Computed values

rev-vdW-DF2 gives the reaction Rh(MeCp)(chd)* + H* → Rh(chd)* + MeCpH* on Rh(211) (MeCpH: 1-methylcyclopentadiene, chd: 1,3-cyclohexadiene) (remark: this method missed its lab check; an adsorbate's ring lies on the surface, and has nearly left its metal; the saddle is only one stage's, and another may be higher; a lower path, on which other bonds change too, may exist; DFT didn't follow the whole path) a barrier height from the separately adsorbed reactants of 1.06 eV.

RPBE//rev-vdW-DF2 gives the surface reaction MoF6(ads) + Zn(ads) → MoF5(ads) + ZnF(ads) on Mo(110) bearing 14.3 preadsorbed Zn per nm² (1.12 nm² surface supercell) (remark: the barrier may be too low, as DFT didn't follow the whole path; DFT didn't follow the whole path) a barrier height from the separately adsorbed reactants of 0.56 eV.

optB88-vdW//rev-vdW-DF2 predicts that the reaction MoI4* + SiCl3* → MoI3* + SiCl3I* on Mo/Si-terminated tetragonal MoSi2(110) (remark: the same calculation in rev-vdW-DF2 missed its lab check) has a barrier height from the separately adsorbed reactants of 0.76 eV.